{"formula": "RuIrF6", "sg": "R-3, no. 148", "xc": "r2SCAN with spin–orbit coupling", "spin magnetization μ₀M [T]": 0.12}
{"formula": "Au8Sn3", "sg": "C2/m, no. 12", "xc": "r2SCAN", "bare intraband plasma frequency ħω_p [eV]": 5.51, "minimum Drude plasma frequency over polarization directions [eV]": 4.54, "lowest plasmon frequency [eV]": 10.13, "negative of the ratio of the real to the imaginary part of the permittivity at 633 nm": 0.74, "percentage of solar radiation absorbed by an opaque slab [%]": 27, "T_lum (film thickness 10 nm) [%]": 22}
{"formula": "FeRh5Pt2", "sg": "I4/mmm", "xc": "r2SCAN with spin–orbit coupling", "anisotropy constant K [MJ/m³]": 1.01, "magnetocrystalline anisotropy energy [meV per magnetic atom]": 0.71}
{"formula": "HfSnO4", "sg": "I-4m2, no. 119", "xc": "r2SCAN", "single-crystal elastic constant C11 [GPa]": 337, "single-crystal elastic constant C12 [GPa]": 98.5, "single-crystal elastic constant C13 [GPa]": 139, "single-crystal elastic constant C33 [GPa]": 235, "single-crystal elastic constant C44 [GPa]": 29.5, "single-crystal elastic constant C66 [GPa]": 40.0}
{"formula": "HfNiZn", "sg": "P-62m, no. 189", "xc": "r2SCAN", "volume-normalized absorption cross section of a small nanosphere in water (400–700 nm) [μm²/μm³]": 12, "volume-normalized absorption cross section of a small nanosphere in water (700–1350 nm) [μm²/μm³]": 6.5}
{"formula": "double antiperovskite Na6OSI2", "xc": "r2SCAN", "occupation n_2p per O atom": 5.4, "centre of gravity of the occupied O 2p states with respect to the top of the valence band [eV]": -0.35, "occupation n_3p per S atom": 5.4, "centre of gravity of the occupied S 3p states with respect to the top of the valence band [eV]": -0.25, "occupation n_5p per I atom": 5.6, "centre of gravity of the occupied I 5p states with respect to the top of the valence band [eV]": -2.25}
{"formula": "K4InPu3O12", "sg": "P-1, no. 2", "xc": "r2SCAN+U", "average partial charge on potassium by Bader partitioning [e]": 0.85, "average partial charge on indium by Bader partitioning [e]": 1.99, "average partial charge on plutonium by Bader partitioning [e]": 2.66, "average partial charge on oxygen by Bader partitioning [e]": -1.12}
{"formula": "MoCrIr6", "sg": "P-6m2", "xc": "r2SCAN", "volume-normalized absorption cross section of a small nanosphere in water (400–700 nm) [μm²/μm³]": 6.4, "volume-normalized absorption cross section of a small nanosphere in water (700–1350 nm) [μm²/μm³]": 3.5}